Calculated properties

* F10 Mg3 Tl4 (space group I4/mmm, #139): a search for hops corrected in HSE06 (with a learned potential, which alone relaxed some or all structures) migration barrier for F by vacancies along the easiest path, by HSE06 0.472 eV
* F5 Fe1 K2 (space group C2/m, #12), ion: F, by: vacancy, directions: 1: a search for hops corrected in HSE06 (with a learned potential, which alone relaxed some or all structures) migration barrier for F by vacancies along the easiest path, by HSE06 0.11 eV
* ErCrF6 (space group Fm-3m), ion: F, by: vacancy, directions: 1: a search for hops corrected in HSE06 (with a learned potential, which alone relaxed some or all structures) migration barrier for F by vacancies along the easiest path, by HSE06 0.782 eV
* Cr1 F4 Na2 (space group P21/c, #14): a search for hops corrected in HSE06 (with a learned potential, which alone relaxed some or all structures) migration barrier for F by vacancies along the easiest path, by HSE06 0.483 eV
* RbCrF4 (space group P4/mbm): a search for hops corrected in HSE06 (with a learned potential, which alone relaxed some or all structures) (remark: here with no correction for the supercell's size) migration barrier for F by vacancies along the easiest path, by HSE06 0.471 eV